DFT results

Task: estimate the PBEsol result for SrMo2Si2C (space group P4/mmm) (+2.4% shear strain between [100] and [001]) (remark: without LO-TO splitting).
Answer: top zone-centre optical mode 574 cm-1

Task: estimate the PBEsol result for Sc2C (space group P-3m1) (+1% biaxial strain in the (0001) plane) (remark: without LO-TO splitting).
Answer: top zone-centre optical mode 461 cm-1

Task: estimate the r2SCAN result for rhombohedral ordered Ga₀.₅Al₀.₅P (space group R3̄m, no. 166) (+1% biaxial strain in the (0001) plane) (remark: without LO-TO splitting).
Answer: top zone-centre optical mode 464 cm-1

Task: estimate the r2SCAN result for trigonal Cr2 Mo1 N4 V1 (space group P3m1, no. 156) (+2.4% biaxial strain in the (0001) plane, other dimensions held) (remark: without LO-TO splitting).
Answer: top zone-centre optical mode 600 cm-1

Q: What does r2SCAN give for fluorite-type CoSi₂ (+6.75% shear strain between [110] and [001]) (remark: without LO-TO splitting)?
A: The top zone-centre optical mode is 365 cm-1.

Task: estimate the PBEsol result for BeAg2SnSe4 (space group I-4) (remark: without LO-TO splitting).
Answer: top zone-centre optical mode 472 cm-1

Q: What does MACE-MPA-0+D3(BJ) (machine-learned potential) give for trigonal Cd5 Hg1 Se4 Te2 (space group P3m1, no. 156) (+4.5% uniaxial strain along [11-20], other dimensions held) (remark: without LO-TO splitting)?
A: The top zone-centre optical mode is 174 cm-1.

Q: What does PBEsol give for K2SrSnTe4 (space group I-42m) (+1.5% uniaxial strain along [100], other dimensions held) (remark: without LO-TO splitting)?
A: The top zone-centre optical mode is 174 cm-1.